First-principles data

| Formula | Symmetry | Case | Theory | Remark | Result |
|---|---|---|---|---|---|
| CuP2O4H4 | P21/c | Si substituting for P, 25% Si | r2SCAN+D3(BJ) | - | mean dopant–neighbour distance over the 4 closest atoms 1.558 Å |
| Mo5Ta3 | I4mm | Mo_Ta× defect (next to 10 Mo and 4 Ta), 32-atom host supercell, Mo-rich regime | r2SCAN meta-GGA | - | E_form -0.39 eV |
| tetragonal antiperovskite Li2HOCl | - | v_Li× defect, 40-atom host supercell, chemical potentials taken from the elemental phases | HSE06+D3(BJ) | doubtful: it includes the strain energy of another functional's geometry | E_form 5.79 eV |
| ordered In0.875Ga0.125As0.5Sb0.5 | Pm | - | HSE06 hybrid DFT | - | calculated energy separation between the highest filled and lowest empty states 0.019 eV |
| Ca2Rh3As | R-3m | neutral Ca vacancy, 24-atom cell, from the pure elements | rev-vdW-DF2 | doubtful: it includes the strain energy of another functional's geometry | E_form 2.43 eV |
| Pd3ScCa2 | - | (101)-oriented film, with a thickness of about 10 Å, orientation given in the ordered crystal's own axes | DFT-LDA | - | E_vac − EF 3.52 eV |
| GaCoIrSc | F-43m | La_Sc defect, 1 out of 8 | r2SCAN+rVV10 | - | D(E) averaged from about 0.4 eV below to about 0.4 eV above EF 0.327 states/eV per atom |
| HgCu2GeS3Te | Cm | (010) face, t_film = 7.9 Å | optB88-vdW | - | VBM depth below vacuum 5.63 eV |